{"formula": "diamond (carbon)", "case": "point defect Li_C, charge -2, spin 1/2, about C3v symmetry, nucleus: C with 4 C at 1.49 to 1.55 Å, 1.49 Å from the atom with the most spin, mean of 3 alike", "xc": "PBEsol on HSE06 geometries", "isotropic ¹³C hyperfine coupling a [MHz]": -8.78, "axial ¹³C hyperfine coupling b (A∥ = a + 2b) [MHz]": 1.27, "net spin on the atom (in its Voronoi cell) [electrons]": 0.004}